Computed values

the aqueous equilibrium [Ge(OH)4] + HF ⇌ [GeF(OH)3(H2O)] | LC-ωPBE-D3(BJ)/SMD//B3LYP-D4 with no outer waters (remark: not checked against measurements, and ωB97M-V/SMD's mean absolute error on binding constants is 8.1 log units) | log K_eq at 25 °C 2.0
ligand exchange [NbO(OH)3(H2O)2] + C3H4O4 → [NbO(C3H2O4)(OH)(H2O)2] + 2 H2O in water, ligand, in any protonation state: malonate | r2SCAN-D4/SMD//B3LYP-D4 with no outer waters (remark: not checked against measurements, and ωB97M-V/SMD's mean absolute error on binding constants is 8.1 log units) | log K_eq at 25 °C 3.8